DFT results

DFT (LDA) gives BaSrLa2Zn4Si4 [C2/m] a density of states within about 0.4 eV of the Fermi level of 0.470 states/eV per atom.
PET-OMAD-S (machine-learned potential) predicts that LiInSnTe3Se [P1] (remark: without LO-TO splitting) has a highest zone-center phonon frequency of 330 cm⁻¹.
PET-MAD-S 1.6 (machine-learned potential) gives Ra3SrTe4 [Cmmm] a volume of 45.4 Å³ per atom.
r2SCAN+SOC predicts that Ti3Zn2Sn [P4/mmm] has a theoretical band gap of 0.00 eV.